Calculations on an In atom (bonded to 5 O; 2.51 Å from the defect) at an O vacancy holding two H (charge 0; as two H on metals; the missing O was bonded to 1 In, 1 Ga and 2 Zn; nearest metals Ga at 1.9 Å, Zn at 2.2 Å, In at 2.4 Å, Zn at 2.5 Å and Ga at 3.5 Å) in a-InGaZnO₄ model prepared by cooling at 3 K/ps with r2SCAN (remark: such values missed their lab check, which had only other elements; a learned potential made the glass) yield a C_Q (e²qQ/h) of ¹¹⁵In of -194 MHz and an electric-field-gradient (EFG) asymmetry η of 0.35.